Within DFT-PBEsol, delafossite GaCuO2 (uniaxially strained by -0.75% along [11-20]) (remark: doubtful) is found to have a harmonic average of the effective mass of holes over crystal directions of 1.004 m_e.
Within DFT-PBEsol, Cd2As3I (C2/c, monoclinic) (under biaxial strain of +2% in the (010) plane, other dimensions fixed) is found to have a harmonic average of the effective mass of holes over crystal directions of 0.512 m_e, a total energy per atom referenced to zero strain of 5.201 meV per atom and a mean in-plane stress σ∥ (positive = tensile) of 1.686 GPa.
Within rVV10, C3H5N3O8 (Cmc21, orthorhombic) (under biaxial strain of -1.5% in the (001) plane, other dimensions fixed) (remark: doubtful) is found to have a harmonic average of the effective mass of holes over crystal directions of 7.294 m_e.
Within DFT (r2SCAN), WSnO4 (Pnna) (+1.2% shear strain between [010] and [001]) is found to have a harmonic average of the effective mass of holes over crystal directions of 1.822 m_e, a total energy per atom referenced to zero strain of 0.413 meV per atom and a shear stress τ of 0.789 GPa.